DFT results

1. trigonal YScCu₂O₄ (space group P-3m1, No. 164): MACE-MPA-0+D3(BJ) (machine-learned potential) bulk modulus B 125 GPa
2. MoAlSb (space group I4mm): SevenNet-0 (machine-learned potential) bulk modulus B 121 GPa
3. orthorhombic Hf₃Zr₂TiGe₃ (space group Amm2, No. 38): MACE-MPA-0 (machine-learned potential) bulk modulus B 137 GPa
4. ZrPbO4 (space group I41md): DFT-PBEsol bulk modulus B 171 GPa
5. orthorhombic Ir₆NiGa₅ (space group Immm, No. 71): DFT-r2SCAN (remark: doubtful) bulk modulus B 250 GPa
6. ZrTaW4 (space group P63mc): EAM (force field) bulk modulus B 227 GPa
7. orthorhombic LiAgMn₂Zr₂S₈ (space group Imm2, No. 44): MACE-MPA-0 (machine-learned potential) (remark: not the ground state) bulk modulus B 59 GPa
8. tetragonal BaPbCl₄ (space group P4/mmm, No. 123): PET-OMat-S (machine-learned potential) bulk modulus B 33 GPa
9. orthorhombic Cs₂ZnSi (space group Cmcm, No. 63): PET-MAD-S 1.6 (machine-learned potential) bulk modulus B 16 GPa
10. monoclinic Cu₄SnSiTe₆ (space group Cm, No. 8): MACE-MPA-0 (machine-learned potential) bulk modulus B 46 GPa
11. WVO4 (space group Pmn21): SevenNet-0 (machine-learned potential) (remark: doubtful: it relaxed to a cell whose proportions differ from the given one's by over 8%) bulk modulus B 148 GPa
12. BeGaSiN3 (space group Cc): DFT-r2SCAN bulk modulus B 219 GPa